First-principles data

When interstitial Mo in monoclinic HfO2 (P21/c) (net spin 2 μB at charge +4 and 1 μB at charge +3) is calculated with r2SCAN (remark: the spin is unsure; an unsure charge correction), the mass-weighted atomic displacement between the relaxed +4 and +3 charge states is 1.87 amu^½ Å and the largest atom displacement on changing charge state, +4/+3 is 0.08 Å.
When the S–Sn complex (S_Si–Sn_Si) in diamond cubic silicon (Fd-3m, #227) (net spin 0 μB at charge +2 and 1 μB at charge +1) is calculated with HISS, the mass-weighted atomic displacement between the relaxed +2 and +1 charge states is 0.64 amu^½ Å and the largest atom displacement on changing charge state, +2/+1 is 0.04 Å.
We ran HISS on N replacing O in monoclinic IGZO (P2/m, #10) (with its cations ordered, on the O site with 2 Ga + 2 Zn neighbours at a mean 2.03 Å, net spin 1 μB at charge 0 and 0 μB at charge -1) and found that its mass-weighted atomic displacement between the relaxed 0 and -1 charge states is 3.74 amu^½ Å and its largest atom displacement on changing charge state, 0/-1 is 0.25 Å.
We ran DD-r2SCAN on Rh replacing Al in alpha-aluminum oxide (R-3c, #167) (net spin 2 μB at charge -2 and 1 μB at charge -3) (remark: one charge is never the lowest (negative U)) and found that its mass-weighted atomic displacement between the relaxed -2 and -3 charge states is 7.56 amu^½ Å and its largest atom displacement on changing charge state, -2/-3 is 0.93 Å.
When interstitial O in β-Si3N4 (P63/m) (net spin 0 μB at charge 0 and 1 μB at charge -1) is calculated with HISS (remark: one charge is never the lowest (negative U)), the mass-weighted atomic displacement between the relaxed 0 and -1 charge states is 2.68 amu^½ Å and the largest atom displacement on changing charge state, 0/-1 is 0.49 Å.
When S replacing C in 4H-silicon carbide (on the hexagonal site of C, net spin 1 μB at charge +1 and 0 μB at charge 0) is calculated with HISS, the mass-weighted atomic displacement between the relaxed +1 and 0 charge states is 1.20 amu^½ Å and the largest atom displacement on changing charge state, +1/0 is 0.17 Å.
We ran HISS on the Na interstitial in α-quartz silicon dioxide (P3_221, #154) (net spin 1 μB at charge 0 and 0 μB at charge -1, in a metastable form at charge 0) (remark: one charge is never the lowest (negative U)) and found that its mass-weighted atomic displacement between the relaxed 0 and -1 charge states is 8.05 amu^½ Å and its largest atom displacement on changing charge state, 0/-1 is 0.55 Å.
When interstitial Rh in wurtzite GaN (P63mc) (net spin 0 μB at charge +3 and 1 μB at charge +2) is calculated with HSE06, the mass-weighted atomic displacement between the relaxed +3 and +2 charge states is 2.18 amu^½ Å and the largest atom displacement on changing charge state, +3/+2 is 0.18 Å.
When Cr on Ge's site in diamond-cubic Ge (Fd-3m) (net spin 2 μB at charge 0 and 3 μB at charge -1) is calculated with DD-r2SCAN (remark: may be a broken-symmetry spin state), the mass-weighted atomic displacement between the relaxed 0 and -1 charge states is 3.17 amu^½ Å and the largest atom displacement on changing charge state, 0/-1 is 0.15 Å.
When a Si monovacancy in sinoite (disilicon dinitride oxide) (net spin 1 μB at charge -1 and 0 μB at charge -2, in a metastable form at charge -2) is calculated with DD-r2SCAN (remark: one charge is never the lowest (negative U)), the mass-weighted atomic displacement between the relaxed -1 and -2 charge states is 1.32 amu^½ Å and the largest atom displacement on changing charge state, -1/-2 is 0.13 Å.
We ran HSE06 on Co replacing Hf in monoclinic HZO (Pc, #7) (net spin 3 μB at charge -2 and 2 μB at charge -3) and found that its mass-weighted atomic displacement between the relaxed -2 and -3 charge states is 4.84 amu^½ Å and its largest atom displacement on changing charge state, -2/-3 is 0.53 Å.
When Ge replacing N in w-aluminum nitride (net spin 1 μB at charge +4 and 2 μB at charge +3) is calculated with HISS (remark: one charge is never the lowest (negative U); an unsure charge correction), the mass-weighted atomic displacement between the relaxed +4 and +3 charge states is 5.47 amu^½ Å and the largest atom displacement on changing charge state, +4/+3 is 0.57 Å.
We ran DD-r2SCAN on interstitial N in beta-Ga2O3 (C2/m) (net spin 1 μB at charge 0 and 0 μB at charge -1, in a metastable form at charge 0) and found that its mass-weighted atomic displacement between the relaxed 0 and -1 charge states is 2.77 amu^½ Å and its largest atom displacement on changing charge state, 0/-1 is 0.21 Å.